Calculated properties

monoclinic Zn₂HgBeTe₄ [#5], +2.4% equibiaxial strain in (001); PBE+D3(BJ); electron effective mass m* 0.08 m_0
BaPbCu4O4 [I-4m2]; DFT (PBEsol); electron effective mass m* 0.82 m_0